Calculated properties

Q: What does HSE give for ZnCdTi3O8 (R3m) (remark: doubtful: it includes the strain energy of another functional's geometry)?
A: The energy of mixing from Zn2Ti3O8 and Cd2Ti3O8 in the R-3m structure is 15.87 meV/atom.